First-principles data

According to r²SCAN, the 12 O atoms (those within 4 Å of the defect) at an O vacancy (charge +2; the missing O was bonded to 4 In; nearest metals In at 2.3 Å, In at 2.4 Å, In at 2.5 Å, In at 2.6 Å and Ga at 3.5 Å) in amorphous In-Ga-Zn-O (In:Ga:Zn = 3:1:2) (remark: not checked against measurements; a learned potential made the glass; without the cell's charged background, about 0.2 eV higher per unit of positive charge) has a mean O 1s binding energy shift in the initial-state approximation, relative to the same atoms without the defect of 0.38 eV.
At the PBEsol on r²SCAN geometries level, indium interstitial in amorphous Ta3N5 (average of the lowest-energy sites of the cells) (remark: not checked against measurements; a learned potential made the glass; charge or spin leaves the guest in some cells; a charge between them is left out, as it didn't stay on the guest) shows a (3+/+) transition level above the valence band of 1.05 eV.